Calculated properties

Na2CdSe2 (Ibam, orthorhombic) by r2SCAN+rVV10 -> volume 26 Å3/atom
Th3FeSb5 (P63/mcm) by DFT-r2SCAN -> volume 27 Å3/atom
NaCuSe (F-43m, cubic) by DFT-HSE06 -> calculated energy band gap 1.2 eV
Pr3MgAu5 (P6_3/mcm, hexagonal) by DFT-r2SCAN (remark: 4f moments left out) -> magnetic moment 0.0 Bohr magnetons per atom
ScIrSn (Imm2, orthorhombic) by DFT-PBE -> volume 19 Å3/atom
LaAuTe (Pnma, orthorhombic) by DFT-PBE -> density 8.71 g/cc, E_compound − E_competing phases 37 meV/atom, cohesive energy 4.39 eV/atom
Mn2CoH5O (I4mm) by r2SCAN+rVV10 -> density 4.45 g/cc, cohesive energy 3.29 eV/atom
Cu3Au2O6 (C2, monoclinic) by DFT-r2SCAN -> G 24 GPa, modulus of elasticity in tension 68 GPa
Ba2ThN2 (P-3m1, trigonal) by vdW-DF-cx -> magnetic moment 0.0 Bohr magnetons per atom
MnFeF6 (P-3, trigonal) by r2SCAN+U -> volume 15 Å3/atom
CuGaCl4 (P-42c, tetragonal) by r2SCAN+rVV10 -> density 3.23 g/cc, E_compound − E_competing phases -34 meV/atom, cohesive energy 3.22 eV/atom
CaO2 (Pnma) by DFT-r2SCAN -> formation energy per atom -2.1 eV/atom [lab value: CaO2 (I4/mmm): formation enthalpy -157.4 kcal/mol, or -2.275 eV/atom]
LiCr2MoO6 (P1, triclinic) by DFT-PBE -> formation energy per atom -1.9 eV/atom
Th3NiIr2 (Cmcm, orthorhombic), spin polarization neglected by DFT-r2SCAN -> volume 23 Å3/atom
Sb2S3 (P2_1/m, monoclinic) by r2SCAN+rVV10 -> density 4.36 g/cc, cohesive energy 3.23 eV/atom [lab value: Sb2S3 (Pnma): density 4.6 g/cm³ (293 K), cohesive energy 3.12 eV per atom (heats of formation)]
NiBeSi (Pnma, orthorhombic) by DFT-r2SCAN -> G 97 GPa, modulus of elasticity in tension 246 GPa